First-principles data

When Lu3SnB in Pm-3m is calculated with r2SCAN, the energy of formation is -0.59 eV/atom. We ran r2SCAN on tetragonal Sr2LuSi6 in I41/amd and found that its energy of formation is -0.40 eV/atom.